| Formula | Space group | System | Theory | Remark | Result |
|---|---|---|---|---|---|
| gas-phase reaction WO2Cl → WOCl + O | - | - | optB88-vdW//PBE0-D3(BJ) | not checked against measurements | reaction enthalpy at 298 K 734.1 kJ/mol |
| the gas-phase reaction Ir(EtCp)(cod) → Ir(cyclo[C(CH2)CHCHCHCH])(cod) + CH3 | - | cod: 1,5-cyclooctadiene | optB88-vdW//PBE0-D3(BJ) | not checked against measurements | reaction enthalpy at 298 K 309.0 kJ/mol |
| freestanding HfO$_2$ membrane with (001) faces and 6 cation layers, derived from the tetragonal P42/nmc polymorph | - | indexed with a = 3.6 Å, b = 3.6 Å, c = 5.2 Å, clean slab biaxially strained by +3%, symmetry fixed | r²SCAN+rVV10 | not checked against measurements; keeps its phase only while its symmetry is held; the k-mesh can miss a band edge | bulk-referenced electron affinity (average of the two surfaces) 3.33 eV |
| fcc Ir Σ67(972)/[$\bar{1}$11] symmetric tilt GB | - | - | r2SCAN meta-GGA | not checked against measurements | work of decohesion to relaxed, pristine free surfaces 4.37 J/m^2; bulk work of separation W$_{sep}$ for the same planes as the GB 6.30 J/m^2 |
| beta-Si3N4 | P63/m | Mg on Si's site, net spin 1 μB at charge -1 and 0 μB at charge -2 | HISS | - | ΔQ (-1/-2) 1.10 amu^½ Å; maximum atomic displacement between charge states -1 and -2 0.10 Å |
| P at the bcc Mo Σ5 (210)[001] symmetric tilt GB | - | replacing Mo at the most open boundary site, coverage of one solute atom per 0.89 nm² | r2SCAN meta-GGA | this method missed its lab check | segregation energy from substitutional solution in bulk molybdenum (negative when the solute is bound) -0.27 eV |
| interstitial O in amorphous InGaZnO4 | - | at a site where it rests at charge 0 as a peroxide ion, with O bonded to Ga at 2.00 Å, Zn at 2.28 Å, and O bonded to Ga at 1.93 Å, Zn at 2.14 Å, In at 2.43 Å, Fermi level at the conduction band minimum, against ½O2 | DD-PBE0 | a learned potential made the glass; not checked against measurements, and a related check on crystals missed; one site in one model | E$_{form}$, charge state 0 0.76 eV |
| WO(OH)(ads) on W(110) | - | - | RPBE//rev-vdW-DF2 | the same calculation in rev-vdW-DF2 missed its lab check | formation energy relative to W(s), H$_2$O(g) and H$_2$(g) -1.45 eV |
| FeSi-type RuSi | P213 | I on Si's site | DD-RSH-CAM | a charge may not be stable; a further charge may be stable; this method missed its lab check | highest stable charge state 3 e |
| a free-standing (111) film of 5 cation layers cut from monoclinic (P21/c) ZrO2 | - | with 1 × (O added as a peroxide) on each face per 49 Å² cell | r²SCAN+rVV10 | not checked against measurements | σ$_{surf}$ along the 7.33 Å cell vector (tension-positive convention) 2.12 N/m; surface stress perpendicular to the 7.33 Å cell edge (tensile positive) 3.61 N/m; surface shear stress magnitude along the 7.33 Å cell vector 0.41 N/m |
| adlayer of PtCp on Pt(111) | - | supercell area of 1.29 nm² | RPBE//rev-vdW-DF2 | not checked against measurements; lies above a mixture of thinner and denser layers in rev-vdW-DF2 | mean energy of formation per adsorbate from Pt(s), CH$_4$(g) and H$_2$(g) at 1.6 per nm² 6.34 eV; mean energy of formation per adsorbate from Pt(s), CH$_4$(g) and H$_2$(g) at 2.3 per nm² 7.00 eV; mean energy of formation per adsorbate from Pt(s), CH$_4$(g) and H$_2$(g) at 3.9 per nm² 7.38 eV |
| an adatom of F on free-standing monolayer GaS | - | - | HSE06 hybrid DFT | the same atoms are lower as another defect; such sites, shapes and spins missed their lab check | M$_{tot}$ (spin only, q = +1) 0.0 μ_B; nearest-neighbor F–Ga distance in charge state +1 1.75 Å; Q$_B$(F) at q = +1 -0.73 e; M$_{tot}$ (spin only, q = 0) 1 μ_B; nearest-neighbor F–Ga distance in charge state 0 1.76 Å; out-of-plane height of F above the monolayer's outer atomic plane in the 0 charge state 2.31 Å |
| silicon (100)-(2×1) with a single hydrogen on each dimer atom | - | etch step (*Si)SiF3 + HF(g) + H2O(g) → *SiH + H2O(g) + SiF4(g) (HF breaking the last Si-Si back bond, with H2O as the proton's relay; once the site has reacted with 2 HF), 1.18 nm² supercell | r²SCAN+rVV10 | - | ZPE(TS) − ZPE(adsorbed state) 0.02 eV; ZPE correction to E$_{TS}$ (referenced to separated reactants) 0.18 eV; ZPE correction to ΔE$_{coads}$ of both molecules before reaction 0.16 eV; ZPE correction to the reaction energy (separated reactants → separated products) 0.02 eV |
| a free-standing (-101) film of 8 cation layers cut from monoclinic (P21/c) Hf0.5Zr0.5O2 | - | Hf and Zr in alternate planes, with 5 H2O taken up on each face per 35 Å² cell | r²SCAN on r²SCAN+rVV10 geometries | not checked against measurements; some molecules are loosely bound and turn easily; sensitive to the arrangement of H | unsigned vacuum potential jump ΔV$_{vac}$ between opposite faces 0.00 eV |
| aqueous cleavage of the Si-O bond of Si(C2H5)(OH)2-OSiH3 (a cluster model of a low-k film or a silane's monolayer) by HF2⁻ | - | associative pathway, 3 additional explicit waters, etchant concentration 1 mol/L | LC-ωPBE-D3(BJ)/SMD//B3LYP-D4 | this method missed its lab check; the change with temperature is unreliable; a lower path may exist | log10(k$_{Eyring}$/s⁻¹) per bond at 80 °C with 1 mol/L etchant 0.7 |
| AgCl(100) | - | reaction Ag* + Cl* + NH3(g) → Ag vacancy + AgCl(NH3)(g) at a top Ag atom (originally bonded to 4 Cl), 1.81 nm² cell | rev-vdW-DF2//r²SCAN+rVV10 | not checked against measurements; the whole slab distorted, so it may not be the real surface | net reaction energy per atom removed 0.99 eV |
| bare Ru(0001) surface | - | reaction IiPr → C9H15N2* + H* (by C-H scission; IiPr = 1,3-diisopropylimidazol-2-ylidene), surface cell area 1.01 nm² | RPBE//r²SCAN+rVV10 | r2SCAN+rVV10 missed its lab check on barriers; crowded by its periodic images | energy barrier with respect to the adsorbed state 0.80 eV; transition-state energy relative to the separated reactants 0.73 eV |
| rocksalt MgO | - | (111) film at 0% biaxial strain, space group Fm-3m, pseudocubic axes a ≤ b ≤ c | DFT (PBEsol) | the same calculation in r2SCAN+rVV10 missed its lab check; r2SCAN+rVV10 missed a lab check of how strain shifts anatase's soft mode | ω$_{soft}$ (E ∥ a) 391 cm-1; wavenumber of the soft transverse optical phonon polarised along b 391 cm-1; wavenumber of the soft transverse optical phonon polarised along c 391 cm-1; fractional soft-mode contribution to ε$_{ion}$ along a 0.67; soft-mode fraction of the ionic dielectric constant along b 0.67; fractional soft-mode contribution to ε$_{ion}$ along c 0.67 |
| wurtzite ZnO | P63mc | As on Zn's site, charge +3, atom: Zn with 4 O at 1.92 to 2.24 Å, 3.4 Å from the defect | r²SCAN ΔSCF | such values missed their lab check, which had only other elements | Zn 2p binding energy shift with respect to the pristine bulk 1.52 eV; Zn 2p initial-state CLS vs. defect-free bulk 1.54 eV; final-state contribution to the Zn 2p core-level shift relative to the perfect crystal -0.02 eV |
| F_O in amorphous In-Ga-Zn-O (In:Ga:Zn = 1:1:2) | - | O site, originally CN = 3 with r(O–Ga) = 1.86, 1.88 Å and r(O–Zn) = 1.99 Å, E$_C$ − E$_F$ = 0, w.r.t. ½F$_2$ and ½O$_2$ | HISS | a learned potential made the glass; not checked against measurements; one site in one model; the ion has left its site, so it's more like an interstitial near a neutral vacancy; includes a lasting rearrangement of the glass | E$_{form}$, charge state -1 0.37 eV |
| α-quartz SiO2 | P3221 | As on Si's site next to interstitial H, net spin 1 μB at charge -1 and 0 μB at charge -2, in a metastable form at charge -1 | DD-r²SCAN | one charge is never the lowest (negative U); the pair isn't bound at some charges; such values missed their lab check | energy released on relaxing charge state -1 from the equilibrium geometry of charge state -2 to its own 2.19 eV; energy released on relaxing charge state -2 from the equilibrium geometry of charge state -1 to its own 2.16 eV |
| regular O site near the interface between amorphous InGa$_3$Zn$_2$O$_8$ and amorphous Al$_2$O$_3$ on top of it | - | 1.2 Å into the amorphous Al2O3 from interface 1, total charge +1, reaction: O-H → H on another O, sought towards the channel's middle | r2SCAN meta-GGA | one path at one site in one model; the reactants have a lower arrangement; the products have a lower arrangement; not checked against measurements | reaction energy -0.59 eV |
| theta-aluminum(III) oxide | - | aluminum vacancy, charge +2, spin 3/2, on the Al site with 4 O at a mean 1.77 Å, about C1 symmetry, nucleus: O with 1 O at 1.32 Å and 1 Al at 2.16 Å, 6.36 Å from the atom with the most spin | r²SCAN on HSE06 geometries | a lower, rearranged state exists; the state is in doubt; the ground state is unsure | ¹⁷O C$_Q$ 16.5 MHz; Voronoi spin population of the atom 0.594 electrons |
| decomposition of adsorbed Al(CH$_3$)$_3$ to adsorbed Al(CH$_3$)$_2$ and adsorbed CH$_3$ on Al/Sc-terminated Al$_3$Sc(111) | - | - | r²SCAN+rVV10//rev-vdW-DF2 | the same calculation in rev-vdW-DF2 missed its lab check | E$_a$ from the adsorbed reactant 0.16 eV; apparent activation energy relative to the gas-phase reactant -0.99 eV |